Computed values

Cu4Ga5Al [No. 164]
functional: r²SCAN
root-mean-square Fermi velocity: 9.59 10⁵ m/s
plasma frequency along a: 7.28 eV
plasma frequency along b: 7.28 eV
plasma frequency along c: 7.05 eV

Fe3Ni [No. 225]
functional: G0W0@PBEsol
lifetime of electrons at 2 eV by G0W0 from PBEsol: 2.7 fs
inelastic mean free path of electrons at 2 eV by G0W0 from PBEsol: 0.9 nm
inelastic mean free path of electrons at 5 eV by G0W0 from PBEsol: 1.0 nm
lifetime of holes at 2 eV by G0W0 from PBEsol: 3.2 fs
inelastic mean free path of holes at 2 eV by G0W0 from PBEsol: 0.5 nm
ratio of majority to minority electrons' paths at 2 eV by G0W0 from PBEsol: 30.9

BiGe3O8 [Immm]
functional: r²SCAN
density: 7.09 g/cm³
energy above competing phases: 198 meV/atom
cohesive energy: 4.48 eV/atom
states at Fermi level: 0.18 per eV per atom

BaCu2GeTe4 [No. 40]
functional: HSE06
computed least direct gap: 0.47 eV